Computed values

Compound	Space group	System	Functional	Remark	Result
bare W(110)	-	band of the C-C stretch of CH bonded to two C and W (mixed with the bend of CH bonded to two C and three W; the lower in wavenumber of 2 such; 2 modes per cell) at the reacting site after the step RuCp2 → Ru(C5H5)* + C5H5*, 1.1 nm² cell	rev-vdW-DF2	the product may have lower forms	mean internuclear distance r of the bonds taking part in the stretch 1.479 Å
exchange reaction MoO2Br2(g) + GeH4(g) → MoH(O)2Br(g) + GeH3Br(g)	-	-	ωB97X-D3(BJ)	-	reaction entropy change ΔS at 298 K and a pressure of 1 bar 25.1 J/(mol K); reaction zero-point energy change ΔE_ZPE 1.3 kJ mol⁻¹
monoclinic HfO2	P2_1/c	interstitial H adjacent to Ca substituting for Hf, charge 0, spin 1/2, about C1 symmetry, nucleus: O with 1 H at 1.78 Å, 2 Hf at 2.02 to 2.07 Å and 1 Ca at 2.24 Å, 2.76 Å from the atom with the most spin	r²SCAN on HSE06 geometries	this charge is never the stable one	C_Q(¹⁷O) 1.76 MHz; Voronoi spin population of the atom 0.022 electrons
P-4m2 InAlP2 doped with 1.4×10^21 cm^-3 Ge on P sites (6.25% substitution)	-	ordered alloy phase, periodic dopants in the neutral charge state, undoped r2SCAN lattice vectors, spin-orbit effects omitted	r²SCAN	not checked against measurements	impurity scattering potential for holes (rms matrix element times cell volume) at q = 0.78 Å⁻¹ and 0.21 eV from the valence band edge 200 eV Å³
tetragonal Ti2N	P4_2/mnm	S bound to the N vacancy, S coordinated by 6 Ti, vacancy formation energy included, S referenced to S2 gas and removed N to elemental N	RPBE on rescaled r²SCAN geometries	not checked against measurements	solution energy without ZPE correction 1.57 eV; energy of solution corrected for zero-point vibrations using r2SCAN frequencies 1.63 eV
SiBrN(CH3)2* → SiN(CH3)2* + Br* step on ZrSi2(021) with Si termination and axes c < a < b	-	-	rev-vdW-DF2	not checked against measurements	reaction energy at infinite separation of the adsorbed species -0.86 eV
a-Ga-Zn-O (cation ratio Ga:Zn = 1:1)	-	Ga atom (bonded to 4 O; 3.09 Å from the defect) at an O vacancy (charge 0; the missing O was bonded to 1 Ga and 2 Zn; nearest metals Zn at 1.4 Å, Ga at 1.7 Å, Zn at 1.9 Å, Ga at 3.1 Å and Ga at 3.4 Å)	r²SCAN	such values missed their lab check; a learned potential made the glass	gallium-71 quadrupolar coupling C_Q 11.0 MHz; quadrupolar asymmetry 0.58
H-terminated Si(110) except at the reaction site	-	reaction F* + H* → HF(g) (recombinative desorption) at two top atoms that face each other across a trough (Si-F and Ge-H), 1.25 nm² surface cell	HSE06-D3(BJ)//r²SCAN+rVV10 with a ωB97M-V cluster correction	not checked against measurements	reaction energy to the adsorbed products, before desorption 2.88 eV
α-cristobalite SiO2(101) surface with 4.9 single silanol groups per nm²	-	surface O atom (bonded to Si, and to Bi of the adsorbate; 0.4 Å below the adsorbate-free surface's top heavy atom) beside the adsorbed product of the step O-BiCl2* + Sb(SiMe3)3 → O-BiCl(Sb(SiMe3)2)* + SiMe3Cl (earlier: BiCl3 binds at O-H and loses Cl as HCl), coverage 0.61 × 10¹⁴ cm⁻²	r²SCAN on r²SCAN+rVV10 geometries	the product may have lower forms	ground-state QTAIM charge of O -1.45 e
cubic NiAl	Pm-3m	I bound to the Ni vacancy	r²SCAN	not checked against measurements; the lowest interstitial has a host atom off its site, which may take a high barrier to reach; the small cell strains the interstitial, raising its energy	log10 of the vacancy concentration per host atom required to trap 50% of the I at 100 °C -55.9; log10 of the vacancy concentration per host atom required to trap 50% of the I at 400 °C -30.3; log10 of the vacancy concentration per host atom required to trap 50% of the I at 800 °C -18.3
Si3N4(10-10) (β phase, NH2: 4.5 nm⁻², NH: 4.5 nm⁻²)	-	Cl atom (bonded to Al; accepting 2 H bonds from N) of intact adsorbed AlMe2Cl, coverage 0.76 × 10¹⁴ cm⁻²	PBEsol ΔSCF on r²SCAN+rVV10 geometries	not checked against measurements	Cl 2p3/2 core-level shift vs. gas-phase dimethylaluminum chloride (Cl bonded to Al) -2.17 eV
amorphous In-Ga-Zn oxide (In:Ga:Zn = 2:1:2)	-	O atom (bonded to 1 In and 2 Zn; 2.87 Å from the defect) at interstitial H (charge +1; as a hydroxyl; nearest metals Zn at 2.3 Å, Ga at 2.5 Å, Zn at 2.5 Å, In at 2.7 Å and Ga at 2.9 Å)	r²SCAN	such values missed their lab check; a learned potential made the glass	NQCC C_Q for ¹⁷O 5.80 MHz; quadrupolar asymmetry 0.35
ferroelectric o-phase (Pca21) Hf0.5Zr0.5O2 (001) layer between two grounded Mo (110) contacts	-	8 cation planes thick, ordered alloy, bcc Mo strained to fit the film, abrupt single-domain model, polarization counted from cubic fluorite, with V in place of all the outermost cations and 1/2 O added for each outermost cation at its top interface	r²SCAN+rVV10	not checked against measurements; sensitive to spin; such voltages were far off in lab checks, mostly with the wrong sign	top-minus-bottom electron barrier asymmetry at D = 0, expressed as a voltage 0.69 V
P vacancy near the interface of coherently strained In0.5Ga0.5P on GaAs(001)	-	6.3 Å into In0.5Ga0.5P from interface 1, local environment 2 Ga + 2 In	HSE	one site in one model	total spin magnetisation in charge state -3 0.00 μB; shortest interatomic distance across the vacant site, Ga-In, for charge state q = -3 2.67 Å
amorphous In-Ga-Zn oxide (In:Ga:Zn = 2:1:3)	-	In atom (bonded to 6 O; 3.72 Å from the defect) at an O vacancy (charge +2; the missing O was bonded to 2 In and 2 Zn; nearest metals Zn at 1.8 Å, In at 2.6 Å, Zn at 2.6 Å, In at 2.7 Å and In at 3.4 Å)	LAK on r²SCAN geometries	such values missed their lab check, which had only other elements; a learned potential made the glass; includes a lasting rearrangement of the glass	¹¹⁵In C_Q -248 MHz
rutile TiO2 with 2 Ti replaced by Al and 1 by Mo in a supercell of 16 formula units	-	putative ground state (lowest found), stress-free, Fmm2, axes of the ideal rutile cell, a ≤ b	LDA	the same calculation in r2SCAN+rVV10 missed its lab check; functionals disagree on whether it's polar; undoped rutile TiO2 comes out much too soft	soft phonon frequency for polarization along a 48 cm⁻¹; soft-mode frequency along the b axis 48 cm⁻¹; soft-mode wavenumber along c 95 cm⁻¹; relative contribution of the soft mode to the lattice dielectric constant along a 0.30; fraction of the b-axis ionic permittivity due to the soft mode 0.30; fractional soft-mode contribution to ε_ion along c 0.22
reaction Ti(N(CH3)2)3(Cp)* → Ti(cyclo[CCHCHCHCH])(N(CH3)2)3* + H* on Si-terminated C54-TiSi2(111) precovered with 13.2 H per nm²	-	surface cell area 1.82 nm²	rev-vdW-DF2	the layer has a lower arrangement that the search missed; the surface itself rearranges; counts from the reactant's rearranged layer; the top may be too high, as its layer is in a higher form than the reactant's; the search may have missed a lower arrangement of the layer; may include a further rebuilding of the surface	breaking C-H bond distance at the TS 1.53 Å; abs(ν_imag) at the TS, rigid slab 993 cm⁻¹; Q_ads^TS (Bader, net) -1.62 e; ΔZPE‡ (forward) -0.11 eV
gaseous Se(NEtMe)2	-	name: bis(ethylmethylamido)selenium	B2GP-PLYP-D3(BJ)//ωB97X-D3(BJ)	not checked against measurements	IE_v 7.86 eV; adiabatic electron affinity (optimised anion fragmented but still loosely held together) -0.01 eV; VDE (fragmented anion, loosely held together) 2.00 eV
polar orthorhombic (Pca21) Hf0.5Zr0.5O2 with Pr on 6.25% of the cation sites and compensating vacancies on 1.56% of the O sites	-	stress-free, one quasi-random Hf15Zr15Pr2O63 cell, uniform polarization reversal with oxygen crossing the cation planes, through Pbcm	LDA	not checked against measurements	polarization reversal barrier 135.8 meV per formula unit; end-point energy difference of the switching path (final minus initial) at fixed dopant arrangement 4.3 meV per formula unit; spontaneous polarization P_s (half the switched charge along c) 65.4 μC/cm²
wurtzite GaN	P63mc	W on Ga's site, charge +1, spin 1, about C3v symmetry, nucleus: N with 3 Ga at 1.98 Å and 1 W at 2.03 Å, 2.03 Å from the atom with the most spin	DD-PBE0 on HSE06 geometries	-	¹⁴N isotropic hyperfine coupling constant -2.76 MHz; ¹⁴N anisotropic hyperfine constant b (A∥ = a + 2b) -1.05 MHz; ¹⁴N NQCC -0.24 MHz; Voronoi spin population of the atom 0.089 electrons
gaseous Cu(dmae)2	-	name: bis(2-dimethylaminoethoxo)copper	G0W0@ωB97X-D3(BJ)//ωB97X-D3(BJ)	not checked against measurements	ionisation energy of occupied level 13, counted from the highest, degenerate levels grouped 11.0 eV; ionisation energy of occupied level 14, counted from the highest, degenerate levels grouped 11.2 eV; ionisation energy of occupied level 15, counted from the highest, degenerate levels grouped 11.3 eV; ionisation energy of occupied level 16, counted from the highest, degenerate levels grouped 11.7 eV; ionisation energy of occupied level 17, counted from the highest, degenerate levels grouped 12.4 eV; ionisation energy of occupied level 18, counted from the highest, degenerate levels grouped 12.4 eV
Sn substituting for Ga, with F added, near the a-HfO2/a-InGaZnO4 interface	-	1.1 Å deep in a-InGaZnO4, measured from interface 1	r²SCAN	one site in one model; the glass itself may hold the carrier; the passivant doesn't stay bonded at the defect; includes a wider rearrangement of the stack; involves a charge at which the stack's own anions bond to each other; the same calculation in HSE06 missed its lab check	thermodynamic charge-state transition energy (+2/0) measured from the valence band top of amorphous InGaZnO4 0.74 eV
wurtzite AlN	P63mc	Ge on Al's site next to S on N's site, charge +1, spin 1/2, about Cs symmetry, nucleus: Al with 4 N at 1.88 to 1.90 Å, 4.92 Å from the atom with the most spin, mean of 2 alike	HSE	this charge is never the stable one; the isotropic part lacks core polarization	isotropic component of the aluminum-27 hyperfine interaction 16.4 MHz; b(²⁷Al) = (A_∥ − A_iso)/2 1.00 MHz
S diffusion along the Σ3(112)[1-10] symmetric tilt GB in bcc Mo	-	-	GGA-PBEsol	the same calculation in r2SCAN missed its lab check	energy of S in the substitutional position above its ground-state configuration there 0.00 eV; energy difference between the S interstitial or interstitialcy and the most stable state of S there 1.07 eV